compound; space group; case; theory; result
Sc4O3SeS2; C2; -; PBE; "ρ 3.725 g/cm³; ⟨dNN⟩ 2.256 Å; lattice constant a 10.27 Å; b lattice parameter 5.852 Å; lattice parameter c 6.536 Å; conventional-cell β 122.7 deg"
Ti3NbSi8; Cm; Hf substituting for Ti (site 1 of 2), 1 in 6; PBE; energy of substitution 0.22 eV